Calculated properties

* low-density non-crystalline InGaZnO4 (mass density 5.24 g/cm³), Zn atom (bonded to 4 O; 2.89 Å from the defect) at an O vacancy holding two H (charge 0; as two H on metals; the missing O was bonded to 2 Ga and 1 Zn; nearest metals Ga at 1.7 Å, Ga at 1.9 Å, Zn at 3.4 Å, In at 3.9 Å and Ga at 4.1 Å): DFT (r2SCAN) (remark: such values missed their lab check; a learned potential made the glass) ⁶⁷Zn NQCC (C_Q) -19.1 MHz, electric-field-gradient (EFG) asymmetry η 0.11